1. Fe15Si in Pm-3m, point defect V_Fe^0 (site 4 of 4), 32-atom cell: TM electronic DOS in a window of about ±0.4 eV centered on the Fermi energy 0.878 states/eV per atom, spin polarisation in the vicinity of the Fermi level -10.65 %, total spin moment per cell 69.04 μB, maximum local spin moment 2.673 μB
2. Ti2IrRhCo2Al2 in P-4m2: BEEF-vdW electronic DOS in a window of about ±0.4 eV centered on the Fermi energy 0.506 states/eV per atom, spin polarisation in the vicinity of the Fermi level 48.23 %, maximum local spin moment 0.978 μB
3. ordered Hf0.5Ti0.5Ni2 in F-43m, point defect Pt_Ni, 1 in 16: DFT (PBEsol) electronic DOS in a window of about ±0.4 eV centered on the Fermi energy 1.065 states/eV per atom
4. MgPd2Ga in P63/mmc, point defect Al_Ga, 1 in 8: DFT (PBEsol) electronic DOS in a window of about ±0.4 eV centered on the Fermi energy 0.397 states/eV per atom